Simulation summary

## L12 Al3Sc, Zn_Al
DFT (PBEsol) results
remark: not checked against measurements
change in formation energy at a hydrostatic volume change of -1.5%: -13 meV
change in formation energy at a hydrostatic volume change of +1.5%: 13 meV
change in formation energy at -2% biaxial strain in the (001) plane in the most favourable orientation: -35 meV
change in formation energy at +2% biaxial strain in the (001) plane in the most favourable orientation: 18 meV
change in formation energy at -1% strain under uniaxial stress along [100] in the most favourable orientation: -10 meV
change in formation energy at +1% strain under uniaxial stress along [100] in the most favourable orientation: 4 meV

## 4H-SiC, Ru_i, most stable geometry for each charge state
HSE06 hybrid DFT results
remark: not checked against measurements
change in formation energy at a hydrostatic volume change of -1.5% (charge +2, Fermi level at the valence band top): 242 meV
change in formation energy at a hydrostatic volume change of +1.5% (charge +2, Fermi level at the valence band top): -231 meV
change in formation energy at -2% biaxial strain in the (001) plane (charge +2, Fermi level at the valence band top): 886 meV
change in formation energy at +2% biaxial strain in the (001) plane (charge +2, Fermi level at the valence band top): -464 meV
change in formation energy at -1% strain under uniaxial stress along [100] in the most favourable orientation (charge +2, Fermi level at the valence band top): 273 meV
change in formation energy at +1% strain under uniaxial stress along [100] in the most favourable orientation (charge +2, Fermi level at the valence band top): -61 meV

## hexagonal La2O3 [P-3m1, No. 164], N_O-Va_O associate, most stable geometry for each charge state
HSE06 hybrid DFT results
remark: the supercell may bias an open shell's anisotropy; not checked against measurements
change in formation energy at a hydrostatic volume change of -1.5% (charge 0): 68 meV
change in formation energy at a hydrostatic volume change of +1.5% (charge 0): -77 meV
change in formation energy at -2% biaxial strain in the (001) plane (charge 0): 246 meV
change in formation energy at +2% biaxial strain in the (001) plane (charge 0): -255 meV
change in formation energy at -1% strain under uniaxial stress along [100] in the most favourable orientation (charge 0): 22 meV
change in formation energy at +1% strain under uniaxial stress along [100] in the most favourable orientation (charge 0): -20 meV

## bixbyite In2O3, Va_O-Va_O associate, most stable geometry for each charge state
HSE06 hybrid DFT results
remark: not checked against measurements
change in formation energy at a hydrostatic volume change of -1.5% (charge +2, Fermi level at the valence band top): 32 meV
change in formation energy at a hydrostatic volume change of +1.5% (charge +2, Fermi level at the valence band top): -48 meV
change in formation energy at -2% biaxial strain in the (001) plane in the most favourable orientation (charge +2, Fermi level at the valence band top): 48 meV
change in formation energy at +2% biaxial strain in the (001) plane in the most favourable orientation (charge +2, Fermi level at the valence band top): -65 meV
change in formation energy at -1% strain under uniaxial stress along [110] in the most favourable orientation (charge +2, Fermi level at the valence band top): -16 meV
change in formation energy at +1% strain under uniaxial stress along [110] in the most favourable orientation (charge +2, Fermi level at the valence band top): -48 meV